First-principles data

Formula; Symmetry; Case; Method; Result
CaMg3In4; P4/mmm, tetragonal; wavelength: 633, thickness: 10; DFT (PBEsol); "minimum plasma energy over polarizations 6.33 eV; reflectivity at 633 nm 78 %; −Re(ε)/Im(ε) at a wavelength of 633 nm 1.30; perceptual lightness L* 90; red–green coordinate a* 0.00; CIELAB b* 1"
Na2Au2Sn; R-3m, rhombohedral; -; DFT (PBEsol); "calculated density 9.23 g/cm3; total density of states (TDOS) at EF 0.29 per eV per atom"